DFT results

InRuSc2 [P4/mmm, #123] / GGA-PBEsol / ρ_ph(300 K) in the ab plane 17.40 uOhm cm / e-ph resistivity at 300 K (I ∥ c) 10.24 uOhm cm / electron-phonon mass enhancement parameter λ 0.216 / electron mean free path at 300 K 12.57 nm
Ag2Au [I4/mmm] / r2SCAN+SOC / DOS within ~0.2 eV of E_F 0.275 states/eV per atom
wurtzite-kesterite silver zinc tin sulfide / HSE06 (remark: without LO-TO splitting) / top zone-centre optical mode 359 cm⁻¹
Ag2GeHgS2Te2 [C2, #5] / PBEsol+D3(BJ) (remark: doubtful: it includes the strain energy of another functional's geometry) / enthalpy of formation -0.09 eV atom⁻¹
Hf2NbS12V5 [P1, #1], biaxially strained by +3.6% in the (001) plane / r²SCAN (remark: without LO-TO splitting) / top zone-centre optical mode 422 cm⁻¹
B3N2P [I-4m2], +4.5% uniaxial strain along [100] / GGA-PBEsol / lattice parameter c 11.73 Å / density 3.226 g/cm³ / nearest-neighbor distance averaged over all atoms 1.673 Å / minimum first-shell coordination distance d_min of P 1.862 Å / distance from phosphorus to the furthest atom in its first coordination sphere 1.893 Å / mean ε_trans -0.620 %
Mo5W [P4/mmm, #123] / r²SCAN / ρ(300 K) 6.2 uOhm cm
CdF2I2Rb2 [I4/mmm, #139] / rev-vdW-DF2 / calculated minimum direct band gap 2.274 eV
AgCa2GaRh [Imm2, #44], in the unit cell of Ca2RhCuGa / r²SCAN / nearest-neighbor distance averaged over all atoms 2.707 Å / mean distance between the silver site and the 10 closest atoms 2.898 Å
silver aluminate (AgAlO2) [P6_3/mmc, #194] / PBEsol on HSE06 bands with spin–orbit coupling / orientation-averaged electron mobility at 300 K 99.56 cm²/Vs / 300 K electron mobility parallel to the basal plane 59.65 cm²/Vs / electron mobility along the c axis at 300 K 179.4 cm²/Vs
Al2In2NP3 [Pmm2, #25] / GFN1-xTB (tight binding) / average volume per atom 21.2 Å^3/atom
BaAlF6 [Fm-3m] / GGA-PBEsol / DOS within ~0.2 eV of E_F 1.823 states/eV per atom / shear modulus (VRH average) 12.94 GPa / Young's modulus E in the Hill approximation 35.32 GPa / c11 101.2 GPa / c12 14.59 GPa / c44 3.94 GPa